With DFT (r2SCAN), we obtain for the (0001) extrinsic stacking fault in hexagonal Ge [P6_3/mmc, hexagonal] an expansion normal to the fault plane of -0.072 Å.
With DFT (r2SCAN), we obtain for the coherent (111) twin boundary in cubic InP [F-43m, cubic] (rotation twin, electron density of 2×10²⁰ /cm³ in the conduction band) an expansion normal to the fault plane of 0.005 Å.